{"formula": "In3Ga3Al4P6Sb4", "sg": "Cm", "xc": "SG4", "E_mix (ref. In3Al2P3Sb2 and Ga3Al2P3Sb2, both R3m) [meV/atom]": 2.361}
{"formula": "monoclinic InGa5Al4P6Sb4", "sg": "No. 8", "xc": "SG4", "E_mix (ref. In3Al2P3Sb2 and Ga3Al2P3Sb2, both R3m) [meV/atom]": -1.852}